{"formula": "free pair of neutral zirconium and gold atoms", "case": "collision treated classically, repulsive wall only, lowest state found, as a function of relative translational energy", "xc": "scalar-relativistic Hartree-Fock", "remark": "not checked against measurements", "momentum-transport cross section for collisions at 100 eV [Å²]": 5.20, "momentum-transport cross section for collisions at 300 eV [Å²]": 3.41, "momentum-transport cross section for collisions at 1000 eV [Å²]": 2.00, "momentum-transport cross section for collisions at 3000 eV [Å²]": 1.11}
{"formula": "an isolated pair of neutral Li and Mo atoms", "case": "lowest electronic state found, classical scattering by the repulsive part of the potential, by centre-of-mass energy", "xc": "scalar-relativistic CCSD(T)", "remark": "not checked against measurements; less sure, as one determinant describes the pair poorly", "momentum-transport cross section for collisions at 100 eV [Å²]": 1.97, "momentum-transport cross section for collisions at 300 eV [Å²]": 1.02, "momentum-transport cross section for collisions at 1000 eV [Å²]": 0.441, "momentum-transport cross section for collisions at 3000 eV [Å²]": 0.167}